DFT results

orthorhombic La-Ir-Sn compound La3IrSn (Pnma)
functional: r2SCAN
density: 7.79 g/cm³
energy above competing phases: -15 meV/atom
cohesive energy: 5.29 eV/atom
states at Fermi level: 0.68 per eV per atom

triclinic Na12Co4NbO4(CO3)4(PO4)3 (P1)
functional: HSE06
density: 3.16 g/cm³
energy above competing phases: 16 meV/atom

tetragonal U-Tc-Ni compound UTc2Ni (I4/mmm), no spin
functional: r2SCAN
density: 13.58 g/cm³
cohesive energy: 5.59 eV/atom
states at Fermi level: 1.837 per eV per atom

Cr6CN2 (P-31m)
functional: r2SCAN
density: 6.27 g/cm³
energy above competing phases: 93 meV/atom
cohesive energy: 4.53 eV/atom
states at Fermi level: 0.37 per eV per atom